Compound & Space group & Theory & Remark & Formation energy from the elements [eV atom⁻¹] \\
\hline
La$_2$Pd$_3$IrGa$_4$ & P4mm, tetragonal & r2SCAN meta-GGA & doubtful: it includes the strain energy of another functional's geometry & -0.86 \\
Li$_2$Mg$_2$CO & R3m, rhombohedral & MACE-MPA-0+D3(BJ) (machine-learned potential) & - & -0.81 \\